3C-silicon carbide [F-43m, no. 216], Cu_Si, neutral, 3 unpaired electrons by r2SCAN + T-matrix and Boltzmann transport (remark: this method missed its lab check; leaves out scattering by the defect's spin or reorientation; may not be converged in the phonon mesh) → lattice thermal conductivity (LTC) with 1 × 10^17 defects/cm^3 at T = 300 K 503 W/m·K, lattice thermal conductivity at 300 K for a defect concentration of 1 × 10¹⁸ cm⁻³ 485 W/m·K, lattice thermal conductivity κ_l (300 K, 1e19 defects/cm³) 406 W/m·K, phonon thermal conductivity at 300 K and a defect density of 1 × 10²⁰ cm⁻³ 239 W/m·K, phononic thermal conductivity at 300 K with 1 × 10²¹ defects per cubic centimetre 107 W/m·K
wurtzite aluminum nitride [P63mc, no. 186], Ni_i, neutral, 1e20 defects/cm³, averaged over directions by r2SCAN + T-matrix and Boltzmann transport (remark: this method missed its lab check) → κ_L (300 K, massless defect, IFC perturbation only) 217 W/m·K
cassiterite (stannic oxide), Ti_Sn, neutral, 1e20 defects/cm³, averaged over directions by r2SCAN + T-matrix and Boltzmann transport (remark: this method missed its lab check) → lattice thermal conductivity κ_L at 300 K for a boundary mean free path of 20 nm 11.2 W/m·K, lattice thermal conductivity κ_L at 300 K for a boundary mean free path of 100 nm 21.4 W/m·K, lattice thermal conductivity κ_L at 300 K for a boundary mean free path of 1000 nm 33.7 W/m·K
cubic BN (boron nitride) [F-43m, no. 216], F_N, charge +2, no free-carrier scattering, 1e20 defects/cm³ by PBEsol (partly with r2SCAN force constants) + T-matrix and Boltzmann transport (remark: the same calculation in r2SCAN missed its lab check on dopants that give free carriers; the defect's scattering is probably a little low) → lattice thermal conductivity κ_L at 300 K for a boundary mean free path of 20 nm 58.7 W/m·K, lattice thermal conductivity κ_L at 300 K for a boundary mean free path of 100 nm 149 W/m·K, lattice thermal conductivity κ_L at 300 K for a boundary mean free path of 1000 nm 281 W/m·K
cubic indium(III) oxide, P_O, charge +1, P relaxed off the site, no free-carrier scattering by PBEsol (partly with r2SCAN force constants) + T-matrix and Boltzmann transport (remark: the same calculation in r2SCAN missed its lab check on dopants that give free carriers; the defect's scattering is probably a little low) → lattice thermal conductivity (LTC) with 1 × 10^17 defects/cm^3 at T = 300 K 12.8 W/m·K, lattice thermal conductivity at 300 K for a defect concentration of 1 × 10¹⁸ cm⁻³ 12.7 W/m·K, lattice thermal conductivity κ_l (300 K, 1e19 defects/cm³) 12.2 W/m·K, phonon thermal conductivity at 300 K and a defect density of 1 × 10²⁰ cm⁻³ 9.52 W/m·K, phononic thermal conductivity at 300 K with 1 × 10²¹ defects per cubic centimetre 5.08 W/m·K
diamond (carbon), O_i, neutral, 1e20 defects/cm³ by PBEsol (partly with r2SCAN force constants) + T-matrix and Boltzmann transport (remark: the same calculation in r2SCAN missed its lab check; from a small supercell, whose images affect the defect strongly) → κ_L (300 K, massless defect, IFC perturbation only) 985 W/m·K
cubic aluminium phosphide, Sb_Al, charge +2, no free-carrier scattering, 1e20 defects/cm³ by HSE06 (partly with r2SCAN force constants) + T-matrix and Boltzmann transport (remark: the same calculation in r2SCAN missed its lab check on dopants that give free carriers; the defect's scattering is probably a little low) → κ_L (300 K, defect IFC perturbation only) 86.6 W/m·K
zinc-blende GaAs [F-43m], Na on Ga's site, charge -2, no free-carrier scattering, 1e20 defects/cm³ by r2SCAN + T-matrix and Boltzmann transport (remark: this method missed its lab check on dopants that give free carriers; the defect's scattering is probably a little low) → lattice thermal conductivity κ_L at 300 K for a boundary mean free path of 20 nm 5.17 W/m·K, lattice thermal conductivity κ_L at 300 K for a boundary mean free path of 100 nm 9.27 W/m·K, lattice thermal conductivity κ_L at 300 K for a boundary mean free path of 1000 nm 14.0 W/m·K
beta-silicon nitride, In_Si, charge -3, In relaxed off the site, like an interstitial beside a vacancy, no free-carrier scattering, 1e20 defects/cm³, averaged over directions by PBEsol (partly with r2SCAN force constants) + T-matrix and Boltzmann transport (remark: the same calculation in r2SCAN missed its lab check on dopants that give free carriers; the defect's scattering is probably a little low; this method makes the pure crystal's conductivity far too high) → κ_L (300 K, defect IFC perturbation only) 70.5 W/m·K
rock-salt magnesia, As_O, neutral, 1 unpaired electron, 1e20 defects/cm³ by PBEsol (partly with r2SCAN force constants) + T-matrix and Boltzmann transport (remark: the same calculation in r2SCAN missed its lab check; leaves out scattering by the defect's spin or reorientation; sensitive to a small gap between the defect's levels) → lattice thermal conductivity at 300 K with defect scattering from the mass difference only 45.2 W/m·K, κ_L (300 K, defect IFC perturbation only) 32.1 W/m·K
ZB indium(III) arsenide, Cl_As, charge +2, no free-carrier scattering by r2SCAN + T-matrix and Boltzmann transport (remark: this method missed its lab check on dopants that give free carriers; the defect's scattering is probably a little low; the host's gap nearly or wholly closes in this functional) → lattice thermal conductivity (LTC) with 1 × 10^17 defects/cm^3 at T = 300 K 24.1 W/m·K, lattice thermal conductivity at 300 K for a defect concentration of 1 × 10¹⁸ cm⁻³ 23.5 W/m·K, lattice thermal conductivity κ_l (300 K, 1e19 defects/cm³) 19.5 W/m·K, phonon thermal conductivity at 300 K and a defect density of 1 × 10²⁰ cm⁻³ 10.9 W/m·K, phononic thermal conductivity at 300 K with 1 × 10²¹ defects per cubic centimetre 4.59 W/m·K
alpha-gallium(III) nitride, Cu_Ga, charge -1, 1 unpaired electron, no free-carrier scattering, 1e20 defects/cm³, averaged over directions by r2SCAN + T-matrix and Boltzmann transport (remark: this method missed its lab check on dopants that give free carriers; the defect's scattering is probably a little low; leaves out scattering by the defect's spin or reorientation) → κ_L (300 K, defect IFC perturbation only) 72.0 W/m·K
rhombohedral ZnInGaO4 (indium gallium zinc oxide) [R3m, no. 160], Zr_Ga, ordered model, charge +1, no free-carrier scattering, 1e20 defects/cm³ by r2SCAN + T-matrix and Boltzmann transport (remark: this method missed its lab check on dopants that give free carriers; the defect's scattering is probably a little low; the real, disordered material conducts heat much less well) → in-plane (⊥ c) lattice thermal conductivity at 300 K 25.7 W/m·K, phonon thermal conductivity parallel to the c-axis at T = 300 K 19.0 W/m·K
monoclinic gallium(III) oxide, Be_Ga, tetrahedral Ga site, charge -1, no free-carrier scattering, 1e20 defects/cm³, averaged over directions by HSE06 (partly with r2SCAN force constants) + T-matrix and Boltzmann transport (remark: the same calculation in r2SCAN missed its lab check on dopants that give free carriers; the defect's scattering is probably a little low; the change in the bonds probably reaches beyond the atoms calculated) → lattice thermal conductivity κ_L at 300 K for a boundary mean free path of 20 nm 5.19 W/m·K, lattice thermal conductivity κ_L at 300 K for a boundary mean free path of 100 nm 8.24 W/m·K, lattice thermal conductivity κ_L at 300 K for a boundary mean free path of 1000 nm 12.4 W/m·K
zinc-blende InP [F-43m], C on In's site, neutral, 1 unpaired electron, C relaxed off the site, 1e20 defects/cm³ by r2SCAN + T-matrix and Boltzmann transport (remark: this method missed its lab check; leaves out scattering by the defect's spin or reorientation) → lattice thermal conductivity κ_L at 300 K for a boundary mean free path of 20 nm 3.30 W/m·K, lattice thermal conductivity κ_L at 300 K for a boundary mean free path of 100 nm 6.51 W/m·K, lattice thermal conductivity κ_L at 300 K for a boundary mean free path of 1000 nm 12.3 W/m·K
cubic boron phosphide, Sb_B, charge +2, no free-carrier scattering, 1e20 defects/cm³ by HSE06 (partly with r2SCAN force constants) + T-matrix and Boltzmann transport (remark: the same calculation in r2SCAN missed its lab check on dopants that give free carriers; from a small supercell, whose images affect the defect strongly) → lattice thermal conductivity at 300 K with defect scattering from the mass difference only 148 W/m·K, κ_L (300 K, defect IFC perturbation only) 303 W/m·K
rutile GeO2 [P42/mnm], P on Ge's site, charge +1, no free-carrier scattering, 1e20 defects/cm³ by HSE06 (partly with r2SCAN force constants) + T-matrix and Boltzmann transport (remark: the same calculation in r2SCAN missed its lab check on dopants that give free carriers; the defect's scattering is probably a little low) → in-plane (⊥ c) lattice thermal conductivity at 300 K 38.5 W/m·K, phonon thermal conductivity parallel to the c-axis at T = 300 K 61.8 W/m·K
wurtzite zinc(II) oxide, Sn_Zn, charge +2, no free-carrier scattering, 1e20 defects/cm³ by PBEsol (partly with r2SCAN force constants) + T-matrix and Boltzmann transport (remark: the same calculation in r2SCAN missed its lab check on dopants that give free carriers; the defect's scattering is probably a little low; the change in the bonds probably reaches beyond the atoms calculated) → in-plane (⊥ c) lattice thermal conductivity at 300 K 32.1 W/m·K, phonon thermal conductivity parallel to the c-axis at T = 300 K 32.4 W/m·K
α-Al2O3 [R-3c], F on O's site, charge +1, no free-carrier scattering, 1e20 defects/cm³, averaged over directions by PBEsol (partly with r2SCAN force constants) + T-matrix and Boltzmann transport (remark: the same calculation in r2SCAN missed its lab check on dopants that give free carriers) → lattice thermal conductivity at 300 K with defect scattering from the mass difference only 36.4 W/m·K
zinc-blende aluminum antimonide, B_Al, neutral, 1e20 defects/cm³ by PBEsol (partly with r2SCAN force constants) + T-matrix and Boltzmann transport (remark: the same calculation in r2SCAN missed its lab check) → lattice thermal conductivity at 300 K with defect scattering from the mass difference only 39.6 W/m·K, κ_L (300 K, defect IFC perturbation only) 28.3 W/m·K
silicon-I, Cr_i, charge +1, 5 unpaired electrons, no free-carrier scattering, 1e20 defects/cm³ by r2SCAN + T-matrix and Boltzmann transport (remark: this method missed its lab check on dopants that give free carriers; leaves out scattering by the defect's spin or reorientation) → lattice thermal conductivity κ_L at 300 K for a boundary mean free path of 20 nm 13.1 W/m·K, lattice thermal conductivity κ_L at 300 K for a boundary mean free path of 100 nm 25.0 W/m·K, lattice thermal conductivity κ_L at 300 K for a boundary mean free path of 1000 nm 41.6 W/m·K
monoclinic hafnia, F_O, threefold O site, charge -1, no free-carrier scattering, 1e20 defects/cm³, averaged over directions by HSE06 (partly with r2SCAN force constants) + T-matrix and Boltzmann transport (remark: the same calculation in r2SCAN missed its lab check on dopants that give free carriers; the change in the bonds probably reaches beyond the atoms calculated; the host's anharmonic force constants fit less well than usual) → lattice thermal conductivity at 300 K with defect scattering from the mass difference only 13.0 W/m·K